We ran PBEsol on a (100)-oriented surface of WRuO<sub>4</sub> (space group No. 65) (10.2 Å film) and found that its surface energy is 1.70 J/m2.
When a sheet of HfS2Br2 (space group C2/m) (1 layer) is calculated with r2SCAN+D3(BJ), the electron affinity is 4.20 eV.
We ran PET-OMat-S (machine-learned potential) on Ga<sub>4</sub>Bi<sub>3</sub>SbS<sub>8</sub> (space group No. 166) and found that its elastic Debye temperature is 228.8 K.
When a Ge<sub>Zn</sub> center in zinc telluride (ZnTe) (space group No. 181) (1 in 12) is calculated with r2SCANh, the calculated widest gap near the Fermi level is 1.280 eV and the calculated gap between filled and empty levels is 1.280 eV. Experimentally, undoped ZnTe (F-43m) has a band gap of 2.3 eV (300 K).
We ran Hartree-Fock on Mo substituting for Al in MgAl2O4 (space group Cmcm) (1 in 12) and found that its net spin moment of the cell is 3 μB and its largest spin moment on one atom is 2.043 μB.
When a neutral P<sub>Se</sub> center (site 2 of 2) in Y<sub>6</sub>GeP<sub>2</sub>Se<sub>3</sub> (space group No. 2) (36-atom cell, from the pure elements) is calculated with HSE06 (remark: doubtful: it includes the strain energy of another functional's geometry), the formation energy is 0.46 eV.
When Os3Pd4 (space group C2/m) is calculated with PET-MAD-S 1.6 (machine-learned potential), the formation energy is 0.23 eV/atom.
We ran r2SCAN on Ta<sub>2</sub>Mn<sub>3</sub>Ge (space group No. 166) and found that its density of states within about 0.4 eV of the Fermi level is 0.713 states/eV per atom, its spin polarisation near the Fermi level is 5.73 % and its largest spin moment on one atom is 2.058 μB.
When a (11-20)-oriented surface of Al<sub>4</sub>PAs<sub>3</sub> (space group No. 156) (7.9 Å film) is calculated with HSE06, the calculated band gap is 2.45 eV.
We ran HSE06 on a (100)-oriented film of BaCoSi<sub>2</sub> (about 10 Å thick (on the ordered crystal's own axes), with Ca for the outermost Ba) and found that its calculated band gap is 0.00 eV.
We ran HSE06 on a (110)-oriented surface of VPdAu (space group No. 107) (3.9 Å film) (remark: doubtful) and found that its largest spin moment on one atom is 2.355 μB.
When a neutral H<sub>i</sub> center in K<sub>2</sub>RuO<sub>2</sub>F<sub>4</sub> (space group No. 12) (36-atom cell, from the pure elements) is calculated with HSE06 (remark: doubtful: it includes the strain energy of another functional's geometry), the formation energy is -1.50 eV.